First-principles data

Crystal, Symmetry, System, experiment, Theory, Remark, Result
amorphous In-Ga-Zn oxide (In:Ga:Zn = 3:2:1), -, "O atom (bonded to 3 In; 3.70 Å from the defect) at an O vacancy (charge 0; the missing O was bonded to 1 In, 2 Ga and 1 Zn; nearest metals Ga at 1.8 Å, In at 1.8 Å, Zn at 2.5 Å, Ga at 2.5 Å and Ga at 3.5 Å)", -, r2SCAN, not checked against measurements; a learned potential made the glass; with the core hole its sign may differ, "O 1s binding energy shift without final-state effects, relative to the O average in the defect-free film -0.12 eV; change in the atom's initial-state O 1s binding energy on introducing the defect -0.18 eV"
3-atom Mn cluster on the bare ZrN(100) surface, -, lowest heaped or upright form, -, r2SCAN+rVV10, -, shortest intracluster Mn–Mn distance 2.53 angstrom; nearest-neighbour distance to surface N 1.97 angstrom; net Bader charge of the cluster -0.26 e; cluster net spin magnetic moment from Hirshfeld analysis 3.7 μB; cluster–substrate binding energy excluding the relaxation of the detached cluster (positive = bound) 5.25 eV
W, "Im-3m, No. 229", "(311)-oriented surface, unreconstructed, vicinal to (211)", "work function = 4.5 eV (bcc, single crystal, (311) face, probe-hole field emission microscopy)", RPBE on rescaled PBEsol geometries, not checked against measurements, vacuum work function 3.93 eV
m-ZrO2, -, "C-Nb pair (C_O–Nb_Zr), charge -2, spin 1/2, on the O site with 4 Zr at a mean 2.21 Å, about C1 symmetry, nucleus: Nb with 1 C at 2.02 Å and 6 O at 2.10 to 2.33 Å, part of the defect and with the most spin", -, HSE06, "not checked against measurements; the sign means little, as η is near 1", ⁹³Nb quadrupolar coupling constant (CQ) 99.4 MHz; EFG asymmetry parameter η 0.93